Relaxed structures from a DFT study of interstitial F in GaAlSb2 (P-4m2)

They can include metastable forms and reference structures, such as a clean host or a free molecule. Learned potentials proposed many of the starting structures, and made any amorphous part.

A periodic cell (Al12FGa12Sb24, charge -1), relaxed in r2SCAN+rVV10 with forces of up to 0.24 eV/Å left:
49
Lattice="-4.3383 -8.6766 -6.1288 4.3383 -8.6766 6.1288 -8.6766 4.3383 6.1288" pbc="T T T"
Al -6.535 -6.515 -3.065
Sb -2.187 -12.801 -1.685
Sb -2.171 -4.55 -1.687
Sb -6.521 -8.687 -1.518
Sb -6.483 -4.343 -1.55
Sb -2.208 -8.669 -1.221
Ga -4.281 -12.998 -0.059
Ga -0.111 -12.985 -0.054
Ga -4.27 -4.354 -0.069
Ga -0.09 -4.369 -0.065
Ga -8.627 -4.345 -0.007
Ga -4.439 -8.681 0.141
Ga 0.028 -8.661 0.134
Sb -0.081 -15.153 1.467
Sb -8.635 -6.52 1.519
Sb -8.635 -2.165 1.512
Sb -4.341 -2.198 1.503
Sb -0.086 -2.217 1.485
Sb -4.383 -10.894 1.575
Sb 0.01 -10.875 1.555
Sb -4.368 -6.458 1.569
Sb 0.012 -6.46 1.569
F -10.914 -4.343 1.958
Al -10.88 -6.052 2.881
Al -10.88 -2.609 2.879
Al -6.541 -10.885 3.124
Al 2.147 -10.922 3.127
Al -2.177 -10.842 3.067
Al -6.521 -6.501 3.116
Al -2.178 -6.499 3.081
Al 2.158 -6.43 3.129
Al -6.493 -2.166 3.073
Al -2.198 -2.193 3.078
Sb -6.54 -8.687 4.631
Sb -2.195 -8.674 4.61
Sb 2.112 -8.678 4.559
Sb -6.545 -4.324 4.638
Sb -2.192 -4.345 4.638
Sb -6.522 0.004 4.61
Sb -6.54 -13.044 4.661
Ga -4.361 -8.664 6.146
Ga -0.018 -8.681 6.137
Ga 4.24 -8.69 6.14
Ga -4.353 -0.019 6.142
Ga -4.368 -4.347 6.166
Sb -0.015 -6.488 7.629
Sb -4.367 -6.512 7.689
Sb -4.361 -2.176 7.686
Al -2.172 -6.494 9.2

A periodic cell (Al12FGa12Sb24, charge +1), relaxed in r2SCAN+rVV10 with forces of up to 0.25 eV/Å left:
49
Lattice="-4.3383 -8.6766 -6.1288 4.3383 -8.6766 6.1288 -8.6766 4.3383 6.1288" pbc="T T T"
F -4.331 -7.932 -4.875
Al -2.083 -6.362 -2.928
Al -6.613 -6.35 -2.946
Sb -2.226 -12.976 -1.562
Sb -6.468 -8.606 -1.547
Sb -2.188 -8.633 -1.542
Sb -6.568 -4.21 -1.408
Sb -2.13 -4.214 -1.424
Ga -4.358 -12.978 0.014
Ga -8.65 -8.65 -0.027
Ga -4.33 -8.641 0.015
Ga -4.342 -4.297 0.038
Ga -8.74 -4.3 0.092
Sb -0.027 -10.873 1.528
Sb -4.335 -10.815 1.523
Sb 0.005 -6.584 1.538
Sb -8.67 -6.504 1.525
Sb -4.32 -6.476 1.524
Sb 0.005 -2.338 1.553
Sb -8.701 -2.108 1.552
Sb -4.347 -2.14 1.55
Sb 0.002 -14.595 1.861
Al -6.52 -10.822 3.037
Al -10.836 -6.46 3.05
Al -6.492 -6.474 3.048
Al -2.191 -10.795 3.091
Al -2.161 -6.451 3.076
Al -6.519 -2.149 3.077
Al -2.171 -2.112 3.063
Sb -6.471 -13.008 4.557
Sb -6.462 -8.654 4.565
Sb 2.122 -8.655 4.556
Sb -2.161 -8.619 4.607
Sb -6.515 -4.326 4.6
Sb -2.17 -4.278 4.601
Sb -6.492 0.016 4.598
Ga -8.686 3.847 5.846
Ga -8.686 -8.603 5.961
Ga -0.001 -8.676 6.143
Ga -4.325 -8.646 6.133
Ga -8.687 -4.361 6.106
Ga -4.342 -4.321 6.115
Ga -8.621 -0.109 6.155
Sb -4.335 -6.481 7.638
Sb 0.016 -6.488 7.627
Sb -4.33 -2.146 7.617
Al -6.511 -6.49 9.16
Al -2.15 -6.511 9.162
Al -6.482 -2.131 9.165

A periodic cell (Al12FGa12Sb24, atomic moments summing to 0.4 μB), relaxed in r2SCAN+rVV10 with forces of up to 0.32 eV/Å left:
49
Lattice="-4.3383 -8.6766 -6.1288 4.3383 -8.6766 6.1288 -8.6766 4.3383 6.1288" pbc="T T T"
F -4.348 -7.777 -5.003
Al -6.598 -6.434 -2.966
Al -2.128 -6.398 -2.945
Sb -2.199 -12.993 -1.549
Sb -6.493 -8.662 -1.537
Sb -2.171 -8.637 -1.532
Sb -6.577 -4.273 -1.427
Sb -2.111 -4.239 -1.435
Ga -4.342 -12.996 0.008
Ga -8.666 -8.666 -0.01
Ga -4.332 -8.658 0.004
Ga -4.336 -4.311 0.006
Ga -8.722 -4.293 0.099
Sb -4.328 -10.83 1.52
Sb -0.02 -10.792 1.469
Sb -8.675 -6.509 1.532
Sb -4.328 -6.486 1.516
Sb 0.005 -6.519 1.536
Sb -4.343 -2.153 1.53
Sb 0.022 -2.27 1.561
Sb -8.72 -2.111 1.567
Sb -0.021 -14.349 2.047
Al -6.507 -10.84 3.044
Al -2.16 -10.848 3.07
Al -10.83 -6.473 3.078
Al -6.493 -6.485 3.051
Al -2.168 -6.495 3.071
Al -2.171 -2.156 3.06
Al -6.516 -2.147 3.062
Sb 2.126 -8.69 4.535
Sb -6.457 -13.026 4.559
Sb -6.478 -8.665 4.561
Sb -2.166 -8.671 4.599
Sb -6.507 -4.319 4.587
Sb -2.167 -4.323 4.6
Sb -6.502 0.009 4.606
Ga -8.683 3.943 5.879
Ga -8.674 -8.583 6.014
Ga -4.334 -8.66 6.126
Ga 0.008 -8.687 6.122
Ga -8.672 -4.288 6.112
Ga -4.34 -4.33 6.118
Ga -8.63 -0.034 6.18
Sb -4.339 -6.495 7.638
Sb 0.013 -6.511 7.622
Sb -4.337 -2.161 7.637
Al -6.537 -6.521 9.139
Al -2.149 -6.522 9.162
Al -6.496 -2.148 9.183

A periodic cell (Al12FGa12Sb24, charge +1), relaxed in r2SCAN+rVV10 with forces of up to 0.31 eV/Å left:
49
Lattice="-4.3383 -8.6766 -6.1288 4.3383 -8.6766 6.1288 -8.6766 4.3383 6.1288" pbc="T T T"
Al -6.531 -6.541 -3.28
Al -2.286 -10.843 -3.003
Sb -2.188 -4.333 -1.565
Sb -2.231 -13.024 -1.517
Sb -6.559 -8.551 -1.486
Sb -2.196 -8.639 -1.542
Sb -6.539 -4.962 -1.185
Ga -0.052 -12.977 -0.026
Ga -4.349 -8.643 -0.02
Ga -0.037 -4.308 -0.01
Ga -8.803 -4.458 0.116
Ga -4.266 -4.424 0.072
Sb 0.04 -15.166 1.451
Sb -4.397 -10.815 1.477
Sb -0.02 -10.801 1.485
Sb -0.022 -6.473 1.494
Sb -8.657 -2.178 1.478
Sb -4.394 -2.159 1.473
Sb -0.051 -2.124 1.503
Sb -8.777 -6.592 1.646
Sb -4.336 -6.561 1.606
Al -2.218 -10.424 2.896
Al 2.134 -6.482 3.043
Al -10.828 -2.159 3.022
Al -2.226 -2.047 3.029
Al -6.524 -10.805 3.074
Al 2.122 -10.816 3.061
Al -6.542 -6.484 3.088
Al -2.148 -6.315 3.064
Al -6.526 -2.149 3.057
F -2.274 -11.576 4.232
Sb -6.508 -13.005 4.571
Sb -6.544 -8.645 4.612
Sb 2.144 -8.645 4.573
Sb -2.199 -8.428 4.607
Sb -6.52 -4.305 4.593
Sb -2.211 -4.176 4.612
Sb -6.543 0.016 4.602
Ga -4.366 -8.655 6.111
Ga -0.023 -8.669 6.077
Ga -8.692 -4.299 6.094
Ga -4.369 -4.342 6.14
Ga -0.042 -4.328 6.119
Ga -4.405 -0.006 6.163
Sb -0.094 -6.514 7.605
Sb -4.378 -6.513 7.66
Sb -4.357 -2.18 7.662
Al -2.212 -6.506 9.201
Ga -4.348 -4.322 12.202

A periodic cell (Al12FGa12Sb24, charge +1), relaxed in r2SCAN+rVV10 with forces of up to 0.31 eV/Å left:
49
Lattice="-4.3383 -8.6766 -6.1288 4.3383 -8.6766 6.1288 -8.6766 4.3383 6.1288" pbc="T T T"
Al -6.519 -6.479 -3.063
F -1.983 -9.835 -2.261
Sb -6.469 -8.686 -1.593
Sb -2.172 -13.122 -1.491
Sb -6.509 -4.32 -1.528
Sb -2.193 -4.326 -1.5
Sb -2.169 -8.03 -1.121
Ga -8.691 -4.366 -0.029
Ga -4.366 -4.293 0.022
Ga -4.446 -8.59 0.111
Sb -8.604 -6.587 1.41
Sb -0.035 -15.172 1.5
Sb -4.302 -10.824 1.519
Sb -0.01 -10.826 1.504
Sb -8.645 -2.189 1.483
Sb -0.009 -2.189 1.456
Sb -4.32 -2.131 1.53
Sb -4.366 -6.408 1.61
Sb 0.051 -6.396 1.617
Al -10.8 -6.898 2.815
Al -10.845 -2.042 2.942
Al -6.494 -10.847 3.037
Al -6.499 -2.167 3.048
Al -2.136 -2.199 3.045
Al -2.149 -10.823 3.076
Al -6.562 -6.506 3.108
Al -2.155 -6.489 3.097
Sb -6.506 -13.016 4.568
Sb -6.505 -8.696 4.591
Sb -2.151 -8.664 4.606
Sb 2.176 -8.721 4.615
Sb -6.529 -4.314 4.603
Sb -2.19 -4.328 4.616
Sb -6.501 -0.007 4.563
Ga -4.296 -0.068 6.033
Ga -8.653 -13.003 6.105
Ga -8.661 -8.665 6.114
Ga -4.333 -8.683 6.108
Ga 0.012 -8.641 6.139
Ga -4.361 -4.358 6.131
Ga -0.022 -4.312 6.122
Ga -8.661 -0.007 6.081
Ga -8.575 -4.221 6.26
Sb -4.351 -6.529 7.641
Sb -4.317 -2.182 7.622
Sb -0.003 -6.47 7.651
Al -6.516 -6.509 9.178
Al -2.181 -6.509 9.174
Al -6.436 -2.226 9.217

A periodic cell (Al12FGa12Sb24, charge -1), relaxed in r2SCAN+rVV10 with forces of up to 0.40 eV/Å left:
49
Lattice="-4.3383 -8.6766 -6.1288 4.3383 -8.6766 6.1288 -8.6766 4.3383 6.1288" pbc="T T T"
Al -2.182 -10.864 -3.042
Al -6.514 -6.515 -3.009
Al -2.172 -6.521 -3.029
Sb -2.15 -13.038 -1.529
Sb -6.533 -8.699 -1.493
Sb -2.197 -8.695 -1.501
Sb -2.194 -4.358 -1.481
Sb -6.538 -4.341 -1.48
Ga -4.3 -13.029 0.01
Ga -4.363 -8.683 0.035
Ga -0.021 -8.707 0.023
Ga -4.366 -4.363 0.047
Ga -0.079 -0.026 0.14
Ga -8.635 -4.345 0.152
Sb -4.3 -10.859 1.527
Sb 0.001 -10.897 1.516
Sb -0.018 -6.521 1.523
Sb -0.019 -15.167 1.581
Sb -8.671 -6.55 1.574
Sb -4.369 -6.528 1.568
Sb -4.354 -2.185 1.555
Sb -0.045 -2.228 1.588
Sb -8.662 -2.147 1.582
Al -6.559 -11.373 2.849
Al -2.155 -10.862 3.082
Al 2.152 -10.886 3.081
Al -6.528 -6.617 3.138
Al -2.179 -6.512 3.084
Al 2.144 -6.526 3.074
Al -2.205 -2.221 3.13
Al -6.51 -2.14 3.127
Sb -6.514 -8.919 4.458
Sb -6.527 0.131 4.504
Sb -2.179 -8.692 4.621
Sb 2.17 -8.704 4.619
Sb -6.562 -4.376 4.58
Sb -2.199 -4.378 4.667
Sb -6.518 -13.057 4.901
Ga -8.611 -8.719 6.08
Ga -4.426 -8.727 6.08
Ga -8.646 -0.009 6.112
Ga -4.422 0.027 6.097
Ga -0.005 -8.694 6.151
Ga -4.428 -4.363 6.153
Sb -4.412 -6.57 7.62
Sb -4.434 -2.143 7.6
Sb 0.035 -6.527 7.665
F -2.303 -4.355 8.071
Al -2.195 -6.202 9.093

A periodic cell (Al12FGa12Sb24, atomic moments summing to 0.5 μB), relaxed in r2SCAN+rVV10 with forces of up to 0.48 eV/Å left:
49
Lattice="-4.3383 -8.6766 -6.1288 4.3383 -8.6766 6.1288 -8.6766 4.3383 6.1288" pbc="T T T"
Al -6.505 -6.5 -3.072
F -2.024 -9.753 -2.264
Sb -6.481 -8.706 -1.594
Sb -2.18 -4.265 -1.554
Sb -2.135 -13.053 -1.492
Sb -6.5 -4.335 -1.54
Sb -2.183 -7.799 -0.907
Ga -8.682 -4.378 -0.038
Ga -12.998 -4.34 -0.007
Ga -4.337 -4.34 0
Ga -4.437 -8.656 0.092
Ga 0.075 -8.598 0.118
Sb -8.615 -6.594 1.409
Sb -0.018 -2.211 1.448
Sb -0.001 -15.188 1.517
Sb -4.319 -10.875 1.517
Sb 0.019 -10.835 1.526
Sb -8.665 -2.203 1.478
Sb -4.331 -2.171 1.512
Sb -4.396 -6.457 1.596
Sb 0.064 -6.423 1.614
Al -10.813 -6.788 2.84
Al -6.502 -10.858 3.042
Al -6.511 -2.178 3.038
Al -2.145 -2.207 3.029
Al -10.831 -2.063 3.003
Al -2.151 -10.841 3.063
Al -6.568 -6.491 3.112
Al -2.167 -6.499 3.056
Sb -6.516 -13.026 4.575
Sb -6.506 -8.695 4.588
Sb -2.154 -8.668 4.587
Sb 2.186 -8.649 4.607
Sb -6.539 -4.313 4.614
Sb -2.174 -4.344 4.595
Sb -6.518 -0.016 4.559
Ga -4.309 -0.074 6.031
Ga -8.645 -8.672 6.146
Ga -4.328 -8.699 6.101
Ga 0.009 -8.678 6.123
Ga -4.346 -4.365 6.108
Ga -0.001 -4.351 6.105
Ga -8.691 -0.033 6.076
Sb -4.335 -6.532 7.625
Sb 0.005 -6.509 7.639
Sb -4.323 -2.194 7.618
Al -2.171 -6.516 9.169
Al -6.487 -6.438 9.184
Al -6.434 -2.151 9.231

A periodic cell (Al12FGa12Sb24, charge +1), relaxed in r2SCAN+rVV10 with forces of up to 0.32 eV/Å left:
49
Lattice="-4.3383 -8.6766 -6.1288 4.3383 -8.6766 6.1288 -8.6766 4.3383 6.1288" pbc="T T T"
Al -6.517 -6.484 -3.068
F -2.153 -10.089 -1.889
Sb -6.488 -8.661 -1.558
Sb -2.164 -13.216 -1.523
Sb -2.186 -4.421 -1.487
Sb -6.501 -4.32 -1.544
Sb -2.154 -8.03 -1.182
Ga -4.337 -12.983 -0.029
Ga -8.684 -4.343 -0.048
Ga -4.371 -4.291 0.024
Ga -4.427 -8.526 0.101
Sb -8.607 -2.156 1.441
Sb -0.048 -15.161 1.472
Sb -4.278 -10.795 1.472
Sb -0.011 -10.814 1.48
Sb -8.652 -6.519 1.469
Sb -4.319 -2.12 1.525
Sb -0.011 -2.146 1.477
Sb -4.389 -6.385 1.632
Sb 0.064 -6.383 1.618
Al -10.841 -6.887 2.886
Al -10.828 -2.098 2.855
Al -6.463 -10.832 3.008
Al -2.148 -10.823 3.058
Al -6.571 -6.491 3.127
Al -2.153 -6.475 3.079
Al -6.493 -2.161 3.053
Al -2.148 -2.169 3.059
Sb -6.494 -13.003 4.547
Sb 2.177 -8.799 4.609
Sb -6.502 -8.694 4.584
Sb -2.136 -8.654 4.578
Sb -6.522 -4.301 4.614
Sb -2.176 -4.321 4.605
Sb -6.497 0.008 4.568
Ga -8.645 -12.989 6.08
Ga -8.674 -8.652 6.091
Ga -4.314 -8.648 6.075
Ga 0.012 -8.635 6.129
Ga -4.342 -4.34 6.123
Ga -8.646 0.02 6.099
Ga -4.322 -0.011 6.082
Ga -8.578 -4.192 6.247
Sb -4.343 -6.516 7.636
Sb 0.005 -6.461 7.637
Sb -4.303 -2.169 7.618
Al -6.517 -6.59 9.163
Al -2.17 -6.504 9.164
Al -6.424 -2.315 9.198

A periodic cell (Al12FGa12Sb24, charge +1), relaxed in r2SCAN+rVV10 with forces of up to 0.32 eV/Å left:
49
Lattice="-4.3383 -8.6766 -6.1288 4.3383 -8.6766 6.1288 -8.6766 4.3383 6.1288" pbc="T T T"
Al -6.519 -6.464 -3.073
F -2.46 -10.005 -2.047
Sb -6.481 -8.638 -1.558
Sb -2.168 -13.183 -1.538
Sb -2.217 -4.369 -1.533
Sb -6.507 -4.302 -1.54
Sb -2.159 -8.047 -1.179
Ga -4.333 -12.96 -0.028
Ga -8.695 -4.327 -0.047
Ga -4.373 -4.275 0.027
Ga -4.432 -8.496 0.123
Sb -0.05 -2.191 1.408
Sb -0.047 -15.184 1.463
Sb -4.291 -10.774 1.473
Sb -0.024 -10.842 1.48
Sb -8.677 -6.5 1.477
Sb -8.634 -2.153 1.452
Sb -4.325 -2.096 1.514
Sb -4.405 -6.365 1.644
Sb 0.028 -6.405 1.569
Al -10.898 -6.897 2.838
Al -10.848 -2.082 2.881
Al -6.477 -10.819 3.007
Al -6.501 -2.144 3.038
Al -2.145 -2.144 3.044
Al -2.161 -10.805 3.06
Al -6.592 -6.474 3.129
Al -2.163 -6.451 3.079
Sb -6.498 -12.991 4.537
Sb 2.164 -8.759 4.582
Sb -6.501 -8.68 4.581
Sb -2.145 -8.632 4.576
Sb -6.524 -4.282 4.607
Sb -2.164 -4.291 4.598
Sb -6.492 0.02 4.56
Ga -8.679 -0.007 6.039
Ga -8.673 -8.672 6.083
Ga -4.318 -8.649 6.083
Ga 0.01 -8.609 6.119
Ga -4.338 -4.326 6.107
Ga -4.319 -0.002 6.09
Ga -8.59 -4.248 6.225
Sb -4.344 -6.501 7.616
Sb -0.001 -6.443 7.634
Sb -4.317 -2.166 7.614
Al -6.519 -6.546 9.142
Al -2.178 -6.493 9.155
Al -6.46 -2.281 9.17
Ga -4.317 -4.326 12.188

A periodic cell (Al12FGa12Sb24, atomic moments summing to 0.5 μB), relaxed in r2SCAN+rVV10 with forces of up to 0.37 eV/Å left:
49
Lattice="-4.3383 -8.6766 -6.1288 4.3383 -8.6766 6.1288 -8.6766 4.3383 6.1288" pbc="T T T"
Al -6.498 -6.501 -3.069
Al -2.167 -6.397 -3.059
F -2.002 -9.444 -2.742
Sb -6.473 -8.719 -1.606
Sb -2.177 -4.217 -1.558
Sb -2.133 -12.914 -1.478
Sb -6.505 -4.342 -1.529
Sb -2.192 -7.883 -0.883
Ga -8.685 -4.4 -0.02
Ga -4.332 -4.347 -0.002
Ga 0.006 -0.028 0.018
Ga -4.456 -8.695 0.102
Ga 0.081 -8.646 0.126
Sb -8.582 -6.641 1.382
Sb -0.038 -2.255 1.439
Sb 0.014 -15.207 1.534
Sb -4.337 -10.887 1.548
Sb -8.689 -2.239 1.521
Sb -4.333 -2.181 1.51
Sb 0.023 -10.852 1.555
Sb -4.387 -6.477 1.591
Sb 0.07 -6.452 1.618
Al -10.8 -6.707 2.779
Al -6.511 -2.187 3.04
Al -2.15 -2.222 3.028
Al -6.516 -10.87 3.072
Al -2.156 -10.846 3.077
Al -6.558 -6.507 3.107
Al -2.165 -6.508 3.069
Sb -6.522 -13.041 4.598
Sb -6.501 -8.699 4.606
Sb -2.165 -8.677 4.607
Sb 2.189 -8.588 4.612
Sb -6.539 -4.329 4.611
Sb -2.176 -4.348 4.606
Sb -6.512 -0.03 4.565
Ga -4.294 -0.119 6.021
Ga -4.334 -8.736 6.136
Ga 0.012 -8.681 6.126
Ga -4.353 -4.38 6.12
Ga -0.005 -4.348 6.121
Ga -8.695 -0.065 6.073
Ga -8.637 -8.681 6.167
Sb -4.335 -6.545 7.635
Sb 0.009 -6.515 7.647
Sb -4.33 -2.209 7.638
Al -2.169 -6.522 9.179
Al -6.479 -6.389 9.2
Al -6.44 -2.055 9.257

A periodic cell (Al12FGa12Sb24, atomic moments summing to 0.5 μB), relaxed in r2SCAN+rVV10 with forces of up to 0.35 eV/Å left:
49
Lattice="-4.3383 -8.6766 -6.1288 4.3383 -8.6766 6.1288 -8.6766 4.3383 6.1288" pbc="T T T"
Al -6.648 -6.223 -3.244
Al -2.196 -6.518 -3.069
F -7.223 -7.414 -2.144
Sb -2.186 -13.016 -1.556
Sb -2.16 -8.697 -1.555
Sb -2.166 -4.35 -1.539
Sb -6.479 -4.247 -1.518
Sb -6.468 -9.449 -0.998
Ga -0.028 -13.046 -0.003
Ga -8.668 -4.347 -0.02
Ga -4.32 -4.299 -0.003
Ga -4.238 -8.659 0.067
Sb -0.042 -15.225 1.531
Sb -0.002 -10.861 1.497
Sb -8.66 -6.525 1.488
Sb -4.356 -6.469 1.509
Sb -0.011 -6.523 1.486
Sb -8.701 -2.191 1.518
Sb 0.016 -2.188 1.479
Sb -4.383 -2.129 1.506
Sb -4.316 -10.863 1.551
Al -10.832 -6.522 3.028
Al -2.179 -6.546 3.022
Al -2.184 -2.221 2.957
Al -6.52 -10.863 3.055
Al -2.145 -10.821 3.063
Al 2.085 -6.564 3.122
Al -6.518 -6.524 3.063
Al -6.529 -2.191 3.066
Sb -2.223 -4.372 4.516
Sb -6.505 -13.026 4.59
Sb -6.534 -8.698 4.594
Sb -2.208 -8.671 4.578
Sb 2.121 -8.733 4.621
Sb -6.505 -4.356 4.595
Sb -6.472 -0.012 4.57
Ga -0.065 -4.24 6.011
Ga -4.364 -8.7 6.122
Ga -0.054 -8.653 6.108
Ga -8.676 -4.356 6.104
Ga -4.34 -4.359 6.132
Ga -8.648 -0.013 6.086
Ga -4.409 -0.101 6.233
Sb -0.093 -6.401 7.482
Sb -4.341 -6.534 7.64
Sb -4.428 -2.263 7.752
Al -6.516 -6.529 9.173
Al -2.152 -6.505 9.163
Ga -4.352 -4.356 12.229

A periodic cell (Al12FGa12Sb24, charge -1), relaxed in r2SCAN+rVV10 with forces of up to 0.33 eV/Å left:
49
Lattice="-4.3383 -8.6766 -6.1288 4.3383 -8.6766 6.1288 -8.6766 4.3383 6.1288" pbc="T T T"
Al -2.184 -6.555 -3.064
Al -6.502 -6.433 -3.054
Sb -2.165 -13.03 -1.57
Sb -6.536 -8.661 -1.591
Sb -2.184 -8.712 -1.524
Sb -2.183 -4.365 -1.543
Ga -8.609 -4.332 -0.094
Ga -4.426 -4.315 -0.102
Ga -4.38 -8.724 0
Ga -0.012 -4.37 -0.015
Ga -0.016 -0.034 -0.012
Sb -4.451 -10.94 1.446
Sb -4.413 -6.498 1.424
Sb -0.005 -15.217 1.502
Sb 0.062 -10.91 1.468
Sb -8.685 -6.497 1.464
Sb 0.012 -6.544 1.485
Sb -8.7 -2.216 1.518
Sb -4.327 -2.191 1.495
Sb -0.021 -2.203 1.503
F -2.253 -8.837 1.801
Al -2.205 -10.398 2.777
Al -2.217 -6.767 2.927
Al -6.551 -10.89 3.033
Al -10.851 -6.509 3.026
Al -6.527 -6.515 3.022
Al -6.505 -2.178 3.025
Al -2.183 -2.204 3.065
Sb -2.175 -12.806 4.403
Sb -6.494 -8.703 4.549
Sb -2.18 -4.463 4.457
Sb -6.518 -13.034 4.597
Sb 2.151 -8.69 4.584
Sb -6.504 -4.348 4.55
Sb -6.524 -0.01 4.569
Sb -2.183 -8.657 4.788
Ga -4.305 -4.355 6.048
Ga -0.058 -4.386 6.022
Ga -8.66 -8.728 6.085
Ga -8.652 -4.383 6.101
Ga -4.346 -0.006 6.089
Ga -4.395 -8.689 6.191
Ga 0.033 -8.662 6.19
Sb -4.345 -6.486 7.642
Sb 0.021 -6.478 7.646
Sb -4.357 -2.193 7.596
Al -6.5 -6.53 9.186
Al -2.164 -6.51 9.167
Al -6.511 -2.188 9.156

A periodic cell (Al24FGa24Sb48, charge -1), relaxed in r2SCAN+rVV10 with forces of up to 0.16 eV/Å left:
97
Lattice="8.6766 0 -12.2576 4.3383 13.0149 -6.1288 8.6766 4.3383 12.2576" pbc="T T T"
Sb 10.86 8.67 -13.775
Sb 10.865 13.01 -13.778
Sb 15.185 13.012 -13.483
Ga 8.687 8.67 -12.256
Ga 13.105 8.683 -12.344
Ga 12.952 13.014 -12.13
Sb 8.621 2.186 -10.761
Sb 13.019 6.543 -10.76
Sb 8.685 6.504 -10.736
Sb 8.677 10.844 -10.742
Sb 13.01 10.789 -10.72
Sb 17.373 15.218 -10.72
Al 10.85 1.721 -9.376
Al 10.862 6.445 -9.19
Al 6.517 6.501 -9.193
Al 10.846 10.805 -9.197
Al 15.194 10.835 -9.197
Al 6.516 10.858 -9.184
Sb 10.857 4.148 -7.839
Sb 10.833 8.635 -7.664
Sb 6.513 8.675 -7.654
Sb 15.188 8.666 -7.656
Sb 10.887 13.013 -7.713
Sb 15.203 13.013 -7.665
Sb 6.517 4.336 -7.643
Sb 6.513 13.009 -7.62
Ga 8.763 4.329 -6.216
Ga 12.946 4.316 -6.214
Ga 8.754 13.017 -6.157
Ga 13.027 13.013 -6.152
Ga 4.349 0 -6.141
Ga 4.353 4.33 -6.113
Ga 8.683 8.654 -6.122
Ga 13.005 8.669 -6.146
Ga 17.37 13.013 -6.138
Sb 12.995 6.48 -4.655
Sb 4.338 2.159 -4.6
Sb 8.667 2.223 -4.591
Sb 4.352 6.499 -4.599
Sb 8.681 6.471 -4.635
Sb 4.284 10.826 -4.636
Sb 8.742 10.835 -4.639
Sb 13.028 10.845 -4.624
Sb 17.37 10.841 -4.614
Sb 13.023 15.179 -4.619
Sb 17.35 15.185 -4.612
F 6.492 13.012 -4.165
Al 6.513 11.303 -3.256
Al 6.509 2.208 -3.061
Al 10.851 2.173 -3.07
Al 2.18 6.503 -3.062
Al 10.845 6.509 -3.087
Al 15.158 6.504 -3.106
Al 6.529 6.567 -3.056
Al 10.87 10.836 -3.066
Al 15.192 10.848 -3.082
Al 10.865 15.187 -3.065
Al 15.184 15.182 -3.073
Al 19.512 15.171 -3.062
Al 2.173 2.147 -3.048
Sb 6.517 8.87 -1.714
Sb 15.163 4.35 -1.557
Sb 15.176 8.673 -1.552
Sb 2.173 4.331 -1.521
Sb 10.839 4.344 -1.53
Sb 6.498 4.378 -1.529
Sb 10.847 8.668 -1.527
Sb 10.841 13.011 -1.52
Sb 15.194 13.012 -1.53
Ga 8.606 8.691 -0.091
Ga 8.667 4.344 -0.007
Ga 13.01 4.338 -0.014
Ga 17.3 4.34 -0.01
Ga 4.346 4.362 0.008
Ga 13.018 8.666 -0.007
Ga 17.341 8.685 -0.016
Ga 13.019 13.012 -0.008
Ga 8.744 13.005 0.114
Sb 4.4 2.181 1.491
Sb 8.662 6.536 1.483
Sb 13.006 6.499 1.524
Sb 8.704 10.792 1.544
Sb 13.028 10.839 1.516
Sb 13.026 15.181 1.522
Al 6.507 6.502 3.045
Al 10.823 6.512 3.042
Al 15.17 6.512 3.07
Al 10.867 10.817 3.072
Al 10.856 15.191 3.064
Sb 6.508 4.34 4.602
Sb 10.847 4.342 4.593
Sb 10.865 8.659 4.617
Sb 10.855 13.005 4.587
Ga 8.678 4.337 6.124
Ga 8.683 8.666 6.126
Ga 13.014 12.996 6.124
Sb 8.684 6.501 7.657
